Simulation summary

We ran r2SCAN+D3(BJ) on monoclinic Ga2 S1 Se2 (Cm) (remark: without LO-TO splitting) and found that its maximum zone-center phonon frequency (no LO-TO splitting) is 355 cm-1.

When LaTiAu2Zn (I-4m2) is calculated with HSE06 (remark: without LO-TO splitting), the maximum zone-center phonon frequency (no LO-TO splitting) is 212 cm-1.